{"formula": "Sc3Si", "sg": "Pm-3m", "xc": "mBEEF", "volume per atom [Å3/atom]": 20.2}